Computed values

Calculations on Mg2CdZnSe4 [Cm] with r²SCAN+D3(BJ)-ATM yield a CBM effective mass of 0.17 m₀. Calculations on Al7P5As2 [R3m] with AK13 yield a CBM effective mass of 0.43 m₀. Calculations on potassium hexafluorotantalate [R-3] with HSE06 (remark: doubtful) yield a CBM effective mass of 7.34 m₀. With optB88-vdW, we obtain for magnesium antimonate [C2/m] a CBM effective mass of 0.27 m₀. With HSE06+D3(BJ), we obtain for TiAs2O6H2 [P-3] a CBM effective mass of 1.52 m₀. With r²SCAN+D3(BJ)-ATM, we obtain for TaTlNa2Se4 [I-42m] a CBM effective mass of 1.03 m₀. Calculations on MgBe3SeTe3 [R3m] with HSE06 yield a CBM effective mass of 0.38 m₀. With PBEsol, we obtain for NbSc2LiO6 [R3] (remark: doubtful) a CBM effective mass of 2.40 m₀. Calculations on Ba3SrTa2S9 [P-3m1] with vdW-DF yield a CBM effective mass of 0.36 m₀. Calculations on Pt4S7Te [R3m] with LDA yield a CBM effective mass of 0.56 m₀. Calculations on ZrLi2RbCsSe4 [P2] with r²SCAN+D3(BJ) (remark: doubtful) yield a CBM effective mass of 1.13 m₀. With AK13, we obtain for Sr2TeI2 [R-3m] a CBM effective mass of 0.91 m₀. Calculations on AgPbBr3 [Pm] with r²SCAN+rVV10 (remark: doubtful) yield a CBM effective mass of 0.35 m₀. With HSE06+D3(BJ), we obtain for LiTeO3F [C2/m] a CBM effective mass of 0.66 m₀. With r²SCAN, we obtain for ordered Cd0.75Zn0.25Te [P3m1] a CBM effective mass of 0.10 m₀. With TASK, we obtain for aluminum tetraoxycarbide [I-4] a CBM effective mass of 0.39 m₀. With HSE06, we obtain for Sn6S3Te2Se [Cm] a CBM effective mass of 0.13 m₀. Calculations on ZnLi2SiS4 [Pmn21] with r²SCAN yield a CBM effective mass of 0.31 m₀. With WC, we obtain for ordered Na0.5Li1.5Se [P-4m2] a CBM effective mass of 0.27 m₀. Calculations on potassium tellurite [Cc] with r²SCAN yield a CBM effective mass of 1.51 m₀. With HSE06, we obtain for SnCa2S3 [P-3m1] a CBM effective mass of 0.33 m₀. With PBEsol, we obtain for ordered Ba0.5Sr0.25Ca0.25S [P2/m] (remark: doubtful) a CBM effective mass of 0.42 m₀. Calculations on Al6P2AsSb3 [P3m1] with TASK yield a CBM effective mass of 0.37 m₀. With PBEsol+D3, we obtain for Na3LiH4Se4 [P1] a CBM effective mass of 0.33 m₀. Calculations on ordered Ba2Sn0.5Si0.5O4 [Pm] with optB86b-vdW yield a CBM effective mass of 0.55 m₀. Calculations on ScYLa2O6 [P-6m2] with HSE06 yield a CBM effective mass of 0.52 m₀. Calculations on ZnCu2Br4 [I-42m] with vdW-DF-cx yield a CBM effective mass of 0.25 m₀. With PBEsol, we obtain for Sc4GeO8 [C2/m] a CBM effective mass of 0.82 m₀. Calculations on PN2F5 [P1] with optB86b-vdW (remark: doubtful) yield a CBM effective mass of 2.44 m₀. With PBEsol, we obtain for ordered Cd0.25Mg0.75Te [Pmm2] a CBM effective mass of 0.15 m₀. Calculations on AlAgSTe [I212121] with LDA yield a CBM effective mass of 0.17 m₀. Calculations on ordered Cs0.25K0.5Li0.25Cl [Cmmm] with PBEsol yield a CBM effective mass of 0.44 m₀.